1. In3Al2P4Sb [R3m, #160]: r2SCAN (remark: doubtful) c-axis component of the lattice thermal conductivity tensor at 300 K 22.69 W/(m K)
2. BiSeBr (bismuth selenobromide) [P63mc, #186]: HSE06+D3(BJ) computed Eg 1.89 eV [measured: BiSeBr (Pnma): optical gap = 1.54 eV (light polarised E perpendicular to c)]